Simulation summary

Formula; Symmetry; System; Method; Remark; Result
OSiO* → SiO* + O* step on the Ni-terminated δ-Ni2Si(100) slab (axes b < a < c); -; -; harmonic transition-state theory on r²SCAN+rVV10//rev-vdW-DF2; the same calculation in rev-vdW-DF2 missed its lab check on barriers; "log10 of the forward rate constant in s⁻¹ at 200 °C 5.3; log10 of the forward rate constant in s⁻¹ at 300 °C 6.6; log10 of the forward rate constant in s⁻¹ at 400 °C 7.6; log10 of the reverse rate constant in s⁻¹ at 300 °C, per site at unit coverages 9.6"
amorphous Ga-Zn oxide (Ga:Zn = 1:5); -; "O atom (neighbours Ga at 1.84 Å (which has 4 O), Zn at 1.90 Å (3 O), Zn at 1.93 Å (4 O); 2.49 Å from the defect) at an O vacancy holding one H (charge +1; as H on metal; the missing O was bonded to 1 Ga and 3 Zn; nearest metals Zn at 1.5 Å, Zn at 2.1 Å, Zn at 2.1 Å, Ga at 2.4 Å and Zn at 3.4 Å)"; LAK on r²SCAN geometries; "such values missed their lab check; a learned potential made the glass"; "NQCC C_Q for ¹⁷O 4.21 MHz; EFG tensor asymmetry 0.23"
IGZO (InGaZnO4); P2/m; tin–vacancy complex (SnIn–VO), with its cations ordered, on the In site with 6 O neighbours at a mean 2.19 Å and the O site with 1 Ga + 3 In neighbours at a mean 2.15 Å, net spin 0 μB at charge +3 and 1 μB at charge +2, in a metastable form at charge +2; HISS; "one charge is never the lowest (negative U); the pair isn't bound at some charges; one vibration describes it poorly; such barriers missed their lab check, and real ones can be far lower"; classical hole trapping barrier from configuration-coordinate potential energy curves, defect charge +2 before capture 1.24 eV
amorphous Si3N4 with 4.3 NH2 and 4.3 NH per nm²; -; "reaction N-H* + MoCl5 → N-MoCl4* + HCl at a full inhibitor layer of hexafluoroacetylacetone (enol) (bound by Hhfac + NH2* → C5HO2F6* + NH3; 1.7 per nm²), less one molecule per cell,, 1.16 nm² cell"; r²SCAN+rVV10; "one patch of a glass that a learned potential made; the slab has a lower form"; "q_Bader of the reacting N atom at the transition state -1.55 e; q_Bader of the reacting H atom at the transition state 0.41 e; q_Bader of the reacting Mo atom at the transition state 2.08 e; q_Bader of the reacting Cl atom at the transition state -0.51 e"